Hf8AsTe7Se32 (C2/m, No. 12) was studied in vdW-DF-cx, where its net spin moment equals 0.00 μB per atom.
Within r²SCAN, the (101) facet of lutetium palladium germanide (LuPd2Ge) (Pnma, No. 62) (remark: on (101), with the saddle 0.90 eV below the gas) is found to have an energy barrier for dissociating gaseous H2S on the surface (r²SCAN) of 0.00 eV.
MgTeO4 (P2/c, No. 13) was studied in HSE06, where its calculated energy gap equals 3.69 eV.
An interstitial Cu atom (Cu_{i}) in zirconium vanadium carbide (Zr2V2C3) (C2/m, No. 12) was studied in r²SCAN, where its Eb of one added Cu atom equals -2.18 eV, its volume change on inserting one Cu atom equals 12.2 Å3 and its total magnetic moment of the cell with one extra Cu atom relative to the pristine cell equals 0.00 μB.
An interstitial H atom (H_{i}) in intermetallic SmPd2Ga2 (I4/mmm, No. 139) was studied in r²SCAN (remark: 4f moments left out), where its Eb of one added H atom equals -0.07 eV, its volume change on inserting one H atom equals 2.5 Å3 and its total magnetic moment of the cell with one extra H atom relative to the pristine cell equals 0.00 μB.
Within r²SCAN, F in dilute solid solution in tantalum vanadium carbide (Ta2VC2) (R-3m, No. 166) is found to have a heat of solution of fluorine on the carbon sublattice of -1.69 eV, a heat of solution of fluorine on the carbon sublattice at the solubility limit of 2.61 eV and a relaxation volume of F on the C site of 3.2 Å3.
Sr3PbZr4As8O32 (31-1) (C2, No. 5) was studied in PBEsol, where its E_surf equals 0.65 J m⁻².
MnP-type palladium monogermanide (001) (Pnma, No. 62) was studied in r²SCAN, where its E_surf equals 1.15 J m⁻².